Computed values

DFT-PBEsol run on intermetallic Ni₃Sn₄ (space group C2/m), pressurized to 10 GPa finished: DOS within ~0.2 eV of E_F = 0.368 states/eV per atom